formula  space group  theory  DD-r²SCANH Eg(min. direct) − Eg(fundamental) [eV]
Na4Mg3ZnH12  P-1, No. 2  DD-r2SCANH with spin-orbit coupling  0.00